First-principles data

| crystal | system | theory | remark | BE(Cu 2p3/2) relative to the Fermi edge with single-line experimental calibration [eV] | Cu 2p3/2 binding energy shift relative to the substrate peak [eV] | initial-state contribution to the Cu 2p3/2 core-level shift relative to the substrate peak [eV] | final-state (screening) contribution to the Cu 2p3/2 binding energy shift from the substrate line [eV] |
|---|---|---|---|---|---|---|---|
| bare (111)-oriented copper surface | surface Cu atom (bonded to 9 Cu, and to Zn of the adsorbate; level with the adsorbate-free surface's top heavy atom; one of 3 alike) beside reacted ZnMe2 (split into CH3Zn (on Cu) and CH3 (on Cu)), adsorbed at an areal density of 1.14/nm² | r2SCAN ΔSCF on r2SCAN+rVV10 geometries | its lab check passed, but had no case like this; other products may be lower | 932.73 | -0.07 | -0.08 | 0.01 |